Relaxed structures from a DFT study of O2 adsorbed on Ge(111), with one Cl on each top Ge atom

They can include metastable forms and reference structures, such as a clean host or a free molecule. Learned potentials proposed many of the starting structures, and made any amorphous part.

A slab (Cl9Ge54H9O2, net moment 2 μB), relaxed in r2SCAN+rVV10 with the first 27 atoms held:
74
Lattice="11.9997 0 0 -5.9999 10.3921 0 0 0 28" pbc="T T F"
H 0 0 5
H 4 0 5
H 8 0 5
H -2 3.464 5
H 2 3.464 5
H 6 3.464 5
H -4 6.928 5
H 0 6.928 5
H 4 6.928 5
Ge 0 0 6.541
Ge 4 0 6.541
Ge 8 0 6.541
Ge -2 3.464 6.541
Ge 2 3.464 6.541
Ge 6 3.464 6.541
Ge -4 6.928 6.541
Ge 0 6.928 6.541
Ge 4 6.928 6.541
Ge 0 2.309 7.357
Ge 4 2.309 7.357
Ge 8 2.309 7.357
Ge -2 5.773 7.357
Ge 2 5.773 7.357
Ge 6 5.773 7.357
Ge -4 9.237 7.357
Ge 0 9.237 7.357
Ge 4 9.237 7.357
Ge 0.003 2.308 9.793
Ge 4.002 2.307 9.793
Ge 8.002 2.307 9.793
Ge -1.997 5.771 9.793
Ge 2.003 5.771 9.793
Ge 6.003 5.771 9.793
Ge -3.997 9.235 9.793
Ge 0.003 9.235 9.793
Ge 4.003 9.235 9.793
Ge 2.004 1.151 10.614
Ge 6.004 1.152 10.613
Ge 10.004 1.152 10.613
Ge 0.005 4.616 10.614
Ge 4.004 4.615 10.613
Ge 8.004 4.616 10.614
Ge -1.995 8.08 10.614
Ge 2.004 8.08 10.614
Ge 6.005 8.08 10.613
Ge 2.006 1.151 13.062
Ge 6.006 1.151 13.061
Ge 10.006 1.151 13.061
Ge 0.006 4.615 13.063
Ge 4.006 4.614 13.061
Ge 8.006 4.615 13.062
Ge -1.994 8.079 13.063
Ge 2.006 8.079 13.061
Ge 6.006 8.079 13.062
Ge -1.993 3.459 13.84
Ge 2.007 3.459 13.839
Ge 6.007 3.459 13.839
Ge -3.993 6.923 13.84
Ge 0.008 6.924 13.84
Ge 4.007 6.922 13.837
Ge -5.993 10.387 13.839
Ge -1.992 10.387 13.84
Ge 2.008 10.387 13.838
Cl -1.989 3.457 15.994
Cl 2.012 3.457 15.994
Cl 6.01 3.457 15.994
Cl -3.991 6.922 15.995
Cl 0.014 6.922 15.995
Cl 4.011 6.92 15.992
Cl -5.992 10.385 15.993
Cl -1.988 10.385 15.994
Cl 2.014 10.386 15.992
O 3.999 9.594 18.599
O 4.109 8.444 18.942

A slab (Cl9Ge54H9O2, net moment 2 μB), relaxed in r2SCAN+rVV10 with the first 27 atoms held:
74
Lattice="11.9997 0 0 -5.9999 10.3921 0 0 0 28" pbc="T T F"
H 0 0 5
H 4 0 5
H 8 0 5
H -2 3.464 5
H 2 3.464 5
H 6 3.464 5
H -4 6.928 5
H 0 6.928 5
H 4 6.928 5
Ge 0 0 6.541
Ge 4 0 6.541
Ge 8 0 6.541
Ge -2 3.464 6.541
Ge 2 3.464 6.541
Ge 6 3.464 6.541
Ge -4 6.928 6.541
Ge 0 6.928 6.541
Ge 4 6.928 6.541
Ge 0 2.309 7.357
Ge 4 2.309 7.357
Ge 8 2.309 7.357
Ge -2 5.773 7.357
Ge 2 5.773 7.357
Ge 6 5.773 7.357
Ge -4 9.237 7.357
Ge 0 9.237 7.357
Ge 4 9.237 7.357
Ge 0.003 2.307 9.793
Ge 4.003 2.307 9.793
Ge 8.003 2.307 9.793
Ge -1.997 5.771 9.793
Ge 2.002 5.771 9.793
Ge 6.002 5.772 9.793
Ge -3.997 9.236 9.793
Ge 0.004 9.235 9.793
Ge 4.003 9.236 9.793
Ge 2.004 1.152 10.614
Ge 6.004 1.151 10.613
Ge 10.004 1.152 10.615
Ge 0.004 4.616 10.615
Ge 4.004 4.616 10.613
Ge 8.004 4.616 10.613
Ge -1.995 8.08 10.613
Ge 2.005 8.079 10.615
Ge 6.004 8.08 10.613
Ge 2.005 1.151 13.063
Ge 6.006 1.15 13.061
Ge 10.005 1.152 13.064
Ge 0.005 4.615 13.064
Ge 4.005 4.615 13.061
Ge 8.005 4.615 13.061
Ge -1.993 8.079 13.061
Ge 2.006 8.079 13.064
Ge 6.005 8.08 13.061
Ge -1.994 3.461 13.842
Ge 2.007 3.46 13.84
Ge 6.006 3.459 13.836
Ge -3.992 6.924 13.836
Ge 0.007 6.924 13.84
Ge 4.008 6.923 13.84
Ge -5.993 10.388 13.84
Ge -1.993 10.388 13.839
Ge 2.007 10.387 13.84
Cl -1.998 3.463 15.996
Cl 2.012 3.458 15.995
Cl 6.012 3.454 15.991
Cl -3.985 6.923 15.991
Cl 0.012 6.921 15.995
Cl 4.022 6.915 15.995
Cl -5.989 10.384 15.995
Cl -1.988 10.385 15.994
Cl 2.011 10.385 15.995
O 6.024 5.794 18.646
O 7.038 5.151 18.758

A slab (Cl9Ge54H9O2, net moment 2 μB), relaxed in r2SCAN+rVV10 with the first 27 atoms held:
74
Lattice="11.9997 0 0 -5.9999 10.3921 0 0 0 28" pbc="T T F"
H 0 0 5
H 4 0 5
H 8 0 5
H -2 3.464 5
H 2 3.464 5
H 6 3.464 5
H -4 6.928 5
H 0 6.928 5
H 4 6.928 5
Ge 0 0 6.541
Ge 4 0 6.541
Ge 8 0 6.541
Ge -2 3.464 6.541
Ge 2 3.464 6.541
Ge 6 3.464 6.541
Ge -4 6.928 6.541
Ge 0 6.928 6.541
Ge 4 6.928 6.541
Ge 0 2.309 7.357
Ge 4 2.309 7.357
Ge 8 2.309 7.357
Ge -2 5.773 7.357
Ge 2 5.773 7.357
Ge 6 5.773 7.357
Ge -4 9.237 7.357
Ge 0 9.237 7.357
Ge 4 9.237 7.357
Ge 0.003 2.307 9.793
Ge 4.003 2.307 9.793
Ge 8.003 2.307 9.793
Ge -1.997 5.771 9.793
Ge 2.003 5.771 9.793
Ge 6.003 5.771 9.793
Ge -3.997 9.236 9.793
Ge 0.003 9.236 9.793
Ge 4.003 9.236 9.793
Ge 2.004 1.152 10.614
Ge 6.004 1.152 10.615
Ge 10.004 1.152 10.614
Ge 0.005 4.616 10.614
Ge 4.004 4.616 10.613
Ge 8.004 4.616 10.613
Ge -1.995 8.08 10.613
Ge 2.004 8.08 10.613
Ge 6.004 8.08 10.613
Ge 2.006 1.151 13.063
Ge 6.006 1.152 13.064
Ge 10.006 1.151 13.063
Ge 0.006 4.615 13.062
Ge 4.005 4.615 13.062
Ge 8.006 4.614 13.061
Ge -1.993 8.079 13.061
Ge 2.005 8.079 13.061
Ge 6.006 8.079 13.061
Ge -1.993 3.459 13.84
Ge 2.007 3.459 13.84
Ge 6.007 3.461 13.841
Ge -3.992 6.923 13.837
Ge 0.007 6.923 13.839
Ge 4.006 6.923 13.837
Ge -5.993 10.386 13.84
Ge -1.993 10.387 13.84
Ge 2.007 10.387 13.84
Cl -1.989 3.456 15.994
Cl 2.012 3.456 15.994
Cl 6.012 3.466 15.996
Cl -3.986 6.92 15.992
Cl 0.012 6.921 15.994
Cl 4.01 6.919 15.992
Cl -5.989 10.375 15.994
Cl -1.99 10.384 15.995
Cl 2.013 10.384 15.995
O 6.063 8.139 18.646
O 5.988 6.941 18.764

A slab (Cl9Ge54H9O2), relaxed in r2SCAN+rVV10 with the first 27 atoms held:
74
Lattice="11.9997 0 0 -5.9999 10.3921 0 0 0 28" pbc="T T F"
H 0 0 5
H 4 0 5
H 8 0 5
H -2 3.464 5
H 2 3.464 5
H 6 3.464 5
H -4 6.928 5
H 0 6.928 5
H 4 6.928 5
Ge 0 0 6.541
Ge 4 0 6.541
Ge 8 0 6.541
Ge -2 3.464 6.541
Ge 2 3.464 6.541
Ge 6 3.464 6.541
Ge -4 6.928 6.541
Ge 0 6.928 6.541
Ge 4 6.928 6.541
Ge 0 2.309 7.357
Ge 4 2.309 7.357
Ge 8 2.309 7.357
Ge -2 5.773 7.357
Ge 2 5.773 7.357
Ge 6 5.773 7.357
Ge -4 9.237 7.357
Ge 0 9.237 7.357
Ge 4 9.237 7.357
Ge 3.921 2.343 9.731
Ge -0.056 2.297 9.816
Ge 8.002 2.307 9.798
Ge -1.977 5.784 9.799
Ge 2.01 5.791 9.811
Ge 6.025 5.76 9.792
Ge -3.977 9.226 9.793
Ge 0.032 9.231 9.808
Ge 4.024 9.22 9.807
Ge 5.92 1.202 10.427
Ge 1.967 1.149 10.579
Ge 0.016 4.615 10.626
Ge 4.018 4.613 10.599
Ge 8.033 4.613 10.617
Ge -1.967 8.092 10.639
Ge 6.033 8.063 10.618
Ge 9.954 1.108 10.711
Ge 2.05 8.091 10.698
Ge 5.672 1.256 12.81
Ge 1.914 1.14 13.008
Ge 4.123 4.425 13.033
O 0.842 10.268 13.005
Ge 8.107 4.614 13.066
Ge 0.061 4.653 13.077
Ge 6.084 8.017 13.064
Ge -1.891 8.123 13.095
Ge 9.971 1.122 13.21
Ge 2.242 7.911 13.166
Ge 2.036 3.43 13.823
Ge 6.171 3.37 13.838
Ge 4.194 6.677 13.823
Ge -3.877 6.925 13.849
Ge 6.01 10.341 13.82
Ge 3.863 0.039 13.855
Ge -1.906 3.459 13.893
Ge 0.116 6.963 13.896
Ge 2.595 9.945 14.507
O 0.824 10.314 14.501
Cl 3.929 0.119 15.998
Cl 6.139 3.266 15.983
Cl 2.044 3.448 15.976
Cl -1.936 3.498 16.046
Cl 4.235 6.64 15.981
Cl -3.909 6.89 16.003
Cl 0.069 6.922 16.049
Cl -5.697 10.36 15.959
Cl 2.956 9.934 16.608

A slab (Cl9Ge54H9O2, net moment 2 μB), relaxed in r2SCAN+rVV10 with the first 27 atoms held:
74
Lattice="11.9997 0 0 -5.9999 10.3921 0 0 0 28" pbc="T T F"
H 0 0 5
H 4 0 5
H 8 0 5
H -2 3.464 5
H 2 3.464 5
H 6 3.464 5
H -4 6.928 5
H 0 6.928 5
H 4 6.928 5
Ge 0 0 6.541
Ge 4 0 6.541
Ge 8 0 6.541
Ge -2 3.464 6.541
Ge 2 3.464 6.541
Ge 6 3.464 6.541
Ge -4 6.928 6.541
Ge 0 6.928 6.541
Ge 4 6.928 6.541
Ge 0 2.309 7.357
Ge 4 2.309 7.357
Ge 8 2.309 7.357
Ge -2 5.773 7.357
Ge 2 5.773 7.357
Ge 6 5.773 7.357
Ge -4 9.237 7.357
Ge 0 9.237 7.357
Ge 4 9.237 7.357
Ge 0.003 2.307 9.793
Ge 4.003 2.307 9.793
Ge 8.003 2.307 9.793
Ge -1.997 5.771 9.793
Ge 2.003 5.771 9.793
Ge 6.003 5.771 9.793
Ge -3.997 9.235 9.793
Ge 0.003 9.236 9.793
Ge 4.003 9.236 9.793
Ge 2.005 1.152 10.614
Ge 6.004 1.152 10.614
Ge 10.004 1.152 10.615
Ge 0.005 4.615 10.613
Ge 4.004 4.616 10.614
Ge 8.004 4.616 10.614
Ge -1.995 8.079 10.613
Ge 2.005 8.08 10.613
Ge 6.004 8.08 10.614
Ge 2.006 1.151 13.063
Ge 6.005 1.151 13.063
Ge 10.005 1.152 13.065
Ge 0.006 4.615 13.061
Ge 4.005 4.615 13.062
Ge 8.005 4.615 13.062
Ge -1.995 8.079 13.06
Ge 2.006 8.08 13.062
Ge 6.004 8.08 13.062
Ge -1.993 3.461 13.841
Ge 2.007 3.46 13.84
Ge 6.007 3.459 13.84
Ge -3.994 6.924 13.837
Ge 0.007 6.924 13.837
Ge 4.006 6.924 13.84
Ge -5.993 10.388 13.841
Ge -1.993 10.386 13.84
Ge 2.007 10.388 13.841
Cl -1.988 3.466 15.996
Cl 2.011 3.457 15.995
Cl 6.011 3.456 15.995
Cl -3.99 6.921 15.992
Cl 0.011 6.919 15.992
Cl 4.011 6.922 15.994
Cl -5.987 10.384 15.995
Cl -1.989 10.373 15.994
Cl 2.009 10.384 15.995
O -1.959 8.141 18.654
O -2.011 6.941 18.758
